DFT results

According to DFT-PBEsol, Ga3Al2InSb6 in Cm (+1.6% [100] uniaxial strain) has a longest distance from In to its first shell of neighbours of 3.396 Å.
According to DFT-r2SCAN, In2Al8P5Sb5 in Cm (+3% uniaxial strain along [010]) has a longest distance from In to its first shell of neighbours of 2.799 Å and a mean transverse strain of -0.766 %.
At the DFT-r2SCAN level, InPO4 in Pnma (+1.2% [010] uniaxial strain) shows a longest distance from In to its first shell of neighbours of 2.300 Å and a mean transverse strain of -0.301 %.
According to DFT-PBEsol, ordered In0.25Al0.75As in Cm (-1% [001] uniaxial strain) has a longest distance from In to its first shell of neighbours of 2.624 Å and a mean transverse strain of 0.269 %.
At the DFT-r2SCAN level, ordered In0.5Ga0.5Se0.25Te0.75 in Fmm2 shows a longest distance from In to its first shell of neighbours of 2.837 Å.
At the DFT-PBEsol level, InSbSeTe2 in Imm2 (-1.2% biaxial strain in the (001) plane) shows a longest distance from In to its first shell of neighbours of 3.161 Å and a strain normal to the (001) plane of 1.117 %.
According to DFT-PBEsol, InBi in Pmmn (biaxial ε_∥ = -3%, (001) plane) has a longest distance from In to its first shell of neighbours of 3.526 Å and a strain normal to the (001) plane of 4.612 %.
At the DFT-PBE level, InNbS4 in Cmmm (pressure: 4 GPa) shows a longest distance from In to its first shell of neighbours of 2.504 Å and a change in volume of -5.746 %.